First-principles data

Calculations on a (110) slab of mercury(II) telluride (HgTe) (F-43m) (slab: large) with RPBE (remark: relaxed again to a volume 11% larger than its try's) yield a RPBE adsorption energy of COOH of 0.79 eV, a RPBE adsorption energy of HCOO of 0.82 eV and an E_ads(COOH) − E_ads(HCOO) (RPBE) of -0.033 eV.
Calculations on a (110) slab of Fe4Si2Zr (Pnnm) with RPBE yield a RPBE adsorption energy of COOH of -0.34 eV, a RPBE adsorption energy of HCOO of -3.05 eV and an E_ads(COOH) − E_ads(HCOO) (RPBE) of 2.705 eV.
Calculations on a (111) slab of C15 Fe2Y with RPBE yield a RPBE adsorption energy of COOH of -2.08 eV, a RPBE adsorption energy of HCOO of -3.02 eV and an E_ads(COOH) − E_ads(HCOO) (RPBE) of 0.94 eV.
Calculations on a (510) slab of Al3Fe7 (C2/m) with RPBE yield a RPBE adsorption energy of COOH of -0.75 eV, a RPBE adsorption energy of HCOO of -1.36 eV and an E_ads(COOH) − E_ads(HCOO) (RPBE) of 0.607 eV.